First-principles data

ScHf2Pd9 (P4/mmm) | DFT-r2SCAN | average volume of scandium atoms by Bader partitioning: 10.0 Å³ | average volume of hafnium atoms by Bader partitioning: 12.4 Å³ | average volume of palladium atoms by Bader partitioning: 17.1 Å³
Ta3As (I-4) | DFT-r2SCAN | average volume of tantalum atoms by Bader partitioning: 16.6 Å³ | average volume of arsenic atoms by Bader partitioning: 18.7 Å³
Pd2TeSe2 (P21/m) | DFT-r2SCAN | average volume of palladium atoms by Bader partitioning: 18.2 Å³ | average volume of tellurium atoms by Bader partitioning: 26.0 Å³ | average volume of selenium atoms by Bader partitioning: 25.2 Å³
U2VS6 (P21/c) | DFT-r2SCAN | average volume of uranium atoms by Bader partitioning: 18.3 Å³ | average volume of vanadium atoms by Bader partitioning: 9.0 Å³ | average volume of sulfur atoms by Bader partitioning: 23.1 Å³
Y3Pt4Si4 (Immm) | DFT-r2SCAN | average volume of yttrium atoms by Bader partitioning: 14.8 Å³ | average volume of platinum atoms by Bader partitioning: 24.9 Å³ | average volume of silicon atoms by Bader partitioning: 15.0 Å³
Tl8TeI3Cl3 (R-3m) | r2SCAN+rVV10 | average volume of thallium atoms by Bader partitioning: 35.0 Å³ | average volume of tellurium atoms by Bader partitioning: 45.9 Å³ | average volume of iodine atoms by Bader partitioning: 48.2 Å³ | average volume of chlorine atoms by Bader partitioning: 31.1 Å³
Sr2P2Se6 (R-3) | r2SCAN+rVV10 | average volume of strontium atoms by Bader partitioning: 21.2 Å³ | average volume of phosphorus atoms by Bader partitioning: 15.0 Å³ | average volume of selenium atoms by Bader partitioning: 34.7 Å³
KSn (I41/acd) | DFT-r2SCAN | average volume of potassium atoms by Bader partitioning: 26.0 Å³ | average volume of tin atoms by Bader partitioning: 50.7 Å³
FrK2Br3 (P-3m1) | r2SCAN+rVV10 | average volume of francium atoms by Bader partitioning: 44.8 Å³ | average volume of potassium atoms by Bader partitioning: 22.4 Å³ | average volume of bromine atoms by Bader partitioning: 48.1 Å³
Ta3MnAl2C (Fd-3m) | DFT-r2SCAN | average volume of tantalum atoms by Bader partitioning: 15.4 Å³ | average volume of manganese atoms by Bader partitioning: 19.3 Å³ | average volume of aluminum atoms by Bader partitioning: 11.0 Å³ | average volume of carbon atoms by Bader partitioning: 11.4 Å³
NaSr4Sb3O12 (P21/c) | DFT-r2SCAN | average volume of sodium atoms by Bader partitioning: 6.9 Å³ | average volume of strontium atoms by Bader partitioning: 16.3 Å³ | average volume of antimony atoms by Bader partitioning: 9.1 Å³ | average volume of oxygen atoms by Bader partitioning: 14.0 Å³
KTcBr3 (C2/m) | r2SCAN+rVV10 | average volume of potassium atoms by Bader partitioning: 21.4 Å³ | average volume of technetium atoms by Bader partitioning: 17.4 Å³ | average volume of bromine atoms by Bader partitioning: 36.5 Å³